Simulation summary

## ferroelectric LiNbO3 (R3c)
HSE06 hybrid DFT results
computed E_gap: 5.0 eV
measured: band gap 4.0 eV (trigonal)

## Ni2YSrSi4 (Amm2, orthorhombic)
r2SCAN meta-GGA results
volume per atom: 17 Å³/atom

## Cr2MnGeTe6 (R3, rhombohedral)
r2SCAN+rVV10 results
density of electronic states at εF: 0.29 per eV per atom

## NbKS4 (C2/c, monoclinic)
r2SCAN+rVV10 results
electron effective mass m*: 0.70 mₑ

## BiSF (Pnma, orthorhombic)
r2SCAN shifted to the HSE06 gap+SOC results
long-wavelength limit of the optical refractive index n∞: 2.97
electronic dielectric constant: 8.83
RI at 589 nm: 3.43
birefringence Δn at long wavelengths: 0.113
birefringence at 589 nm: 0.133
threshold energy for direct absorption of 1 per micrometer: 2.30 eV

## Au2MgCa2 (C2/m, monoclinic)
r2SCAN meta-GGA results
width of the energy range where the principal components of Re ε differ in sign: 0.00 eV
⟨ε2^inter⟩ (800–2500 nm): 38

## SOF9As (Pnma, orthorhombic)
r2SCAN+rVV10 results
hole effective mass along [100]: 11 mₑ
hole effective mass along [010]: 37 mₑ

## Co3MnGe2 (P-3m1, trigonal)
r2SCAN meta-GGA results
average QTAIM atomic volume of Mn: 10.0 Å³
average QTAIM atomic volume of Co: 11.4 Å³
average QTAIM atomic volume of Ge: 13.2 Å³